First-principles data

crystal, space group, experiment, method, heat of formation [eV/atom]
HfIr, P2₁/m, "HfIr (phase not stated): formation enthalpy -196.1 kJ/mol, or -1.016 eV/atom (crystal structure not reported)", r²SCAN, -1.00
K₃OBr, Pm-3m, -, r2SCAN+rVV10, -1.52
irarsite (IrAsS), P2₁3, -, r²SCAN, -0.70
AgSiAsTe, I212121, -, r2SCAN+rVV10, 0.00
RbNaSiF₆, F-43m, -, r²SCAN, -3.35
K₂Mn₂V₉O₁₇, P2₁/m, -, r2SCAN+U, -2.40
Sc3ReC4, Immm, -, r²SCAN, -0.53
FeTeI, I2₁2₁2₁, -, r2SCAN+rVV10, -0.07